- C5H10Ag2N4S2 (P2/c): r²SCAN+rVV10 density ρ 2.59 g/cm^3
- orthorhombic CoYbO3: r²SCAN+U density ρ 9.21 g/cm^3
- monoclinic GaAu5 (P21/m): r2SCAN (remark: elastically unstable) density ρ 16.7 g/cm^3
- orthorhombic Sc5Ge4 (Pnma): r2SCAN density ρ 4.80 g/cm^3
- rhombohedral LiC3O3N3H3Cl (R3m): r²SCAN+rVV10 density ρ 1.81 g/cm^3
- Ca2Ni4ZnSb3 (P-4m2): r2SCAN density ρ 6.65 g/cm^3
- tetragonal OsK2O2Cl4 (I4/mmm): r2SCAN density ρ 3.44 g/cm^3; vs expt.: density = 3.42 g/cm³
- Ba3Sr5Ti8O24 (P4/mmm): r2SCAN density ρ 5.49 g/cm^3